K2ZrF6 (dipotassium hexafluorozirconate) (space group C2/c)
functional: GGA-PBEsol
theoretical minimum direct energy gap: 5.871 eV

ceria (ceric oxide) (space group Fm-3m), (111)-oriented surface, 12.5 Å slab
functional: GGA-PBEsol
surface formation energy: 0.81 J m-2
lab value: CeO2 (Fm-3m): mean surface energy 0.86 J/m² (surface enthalpy, hydrated surface, averaged over facets, calorimetry on nanoparticles)

Ge2Sn (space group I41/amd)
functional: HISS
theoretical Eg: 0.00 eV

AgCs2NbSe4 (space group Fddd), titanium atom occupying a niobium lattice site, 1/4 substitution
functional: GGA-PBEsol
substitutional energy: 0.09 eV

(110)-oriented CoMo4Nb5 surface (space group P4/mmm), 6.8 Å slab
functional: GGA-PBEsol
mean density of states in a window of roughly ±0.2 eV centred on EF: 1.117 states/eV per atom
electron spin polarization in an energy window around EF: 0.13 %
max. atomic spin moment ms: 1.100 μB

Cs4Mg2SiSn (space group Amm2)
functional: r²SCAN
polycrystalline transverse sound velocity: 1.255 km s⁻¹
Debye temperature derived from elastic moduli: 117.3 K

Ba2MgO3 (space group C2/c), sulfur atom occupying an oxygen lattice site (site 1 of 4), 1/12 substitution
functional: LDA
remark: doubtful: it includes the strain energy of another functional's geometry
substitutional energy: 2.97 eV

AsIn3Se4Zn (space group P1), neutral argon in an interstitial position, 36-atom supercell, elemental reference states
functional: GGA-PBEsol
defect formation enthalpy ΔHf: 2.32 eV

Fe4MoTa (space group F-43m), rhenium atom occupying a molybdenum lattice site, 1/4 substitution
functional: mBEEF
remark: doubtful: it includes the strain energy of another functional's geometry
substitutional energy: 0.00 eV

zinc-blende InSb (space group F-43m), N substituting for Sb, 1 in 16
functional: GGA-PBEsol
substitutional energy: 1.31 eV

C2Ga2TaTi3 (space group P3m1), silicon atom occupying a carbon lattice site (next to 6 Ti), 1/8 substitution
functional: r2SCAN+SOC
substitutional energy: 3.81 eV

O6SrTa3 (space group R3m), tungsten atom occupying a tantalum lattice site, 1/15 substitution
functional: OFR2
remark: doubtful: it includes the strain energy of another functional's geometry
substitutional energy: 2.07 eV

MoSi2-type Al2Os
functional: r²SCAN
cell parameter a: 3.156 Å
unit-cell edge length c: 8.303 Å
crystal density: 9.806 g cm⁻³
mean NN distance: 2.603 Å
shortest interatomic contact: 2.603 Å
lab value: a = 3.162, c = 8.302 Å (MoSi2 type)

(100)-oriented InSnSr2 surface (space group P21/m), 12.5 Å slab
functional: rev-vdW-DF2
work function Φ: 3.20 eV

CN2Nb3 (space group P-6m2), neutral niobium vacancy defect (site 3 of 3), 48-atom host supercell
functional: r²SCAN
mean density of states in a window of roughly ±0.4 eV centred on EF: 0.344 states/eV per atom

(001)-oriented Ga6Ir4Y surface (space group I-42m), 4.6 Å slab
functional: r2SCAN+SOC
remark: doubtful: it includes the strain energy of another functional's geometry
surface formation energy: 1.75 J m-2

Cu2CdSiS3Se (space group Cm), (010) surface, 11.6 Å film
functional: HSE
electron affinity (EA): 3.94 eV

Mg4Pd3Au (space group R-3m)
functional: EAM (force field)
lowest optical-branch frequency at the BZ center (negative for an imaginary mode): 64.62 cm-1

SrMgGe3 (space group Cmcm), (110) surface, 8.5 Å film
functional: optB88-vdW
work function Φ: 2.55 eV

BaRh3Ge2 (space group P6/mmm)
functional: rev-vdW-DF2
mean density of states in a window of roughly ±0.4 eV centred on EF: 0.370 states/eV per atom

AgCu (space group P4mm), lithium atom occupying a silver lattice site (site 2 of 5), 1/20 substitution
functional: SOGGA
mean density of states in a window of roughly ±0.4 eV centred on EF: 0.282 states/eV per atom

Al3Y4Zn (space group P4/mmm), hafnium atom occupying an yttrium lattice site (next to 4 Al and 4 Zn), with 12.5% hafnium
functional: GGA-PBEsol
mean density of states in a window of roughly ±0.4 eV centred on EF: 0.515 states/eV per atom

Ta2N (tantalum heminitride) (space group P-31m), molybdenum atom occupying a tantalum lattice site, 1/18 substitution
functional: r²SCAN
mean density of states in a window of roughly ±0.4 eV centred on EF: 0.382 states/eV per atom

CsUAuSe3 (space group Cmcm), (110) surface, 12.0 Å film
functional: GGA-PBEsol
mean density of states in a window of roughly ±0.2 eV centred on EF: 1.011 states/eV per atom
electron spin polarization in an energy window around EF: 100 %
max. atomic spin moment ms: 1.955 μB